Simulation summary

tetragonal MgTb2Ge2H in P4/mbm by GGA-PBEsol => bulk modulus B 87 GPa
trigonal NbScTe3 in P3m1 by r2SCAN+rVV10 => bulk modulus B 39 GPa
monoclinic CuZrHf in C2/m by r²SCAN => bulk modulus B 120 GPa
hexagonal Mo3KTe3 in P63/m by r2SCAN+rVV10 => bulk modulus B 36 GPa